1. hexagonal molybdenum monophosphide [P-6m2], titanium incorporated on the molybdenum sublattice (Ti_Mo): RPBE on r2SCAN geometries (remark: not checked against measurements) defect formation energy of dissolved Ti, chemical potentials fixed by bulk Ti and bulk Mo -0.87 eV